When Ca<sub>7</sub>BiCu<sub>16</sub>O<sub>32</sub> in P-4, tetragonal is calculated with r²SCAN+U, the density is 5.43 g/cm3, the energy above the convex hull of competing phases is 7 meV/atom and the Fermi-level density of states is 0.12 per eV per atom.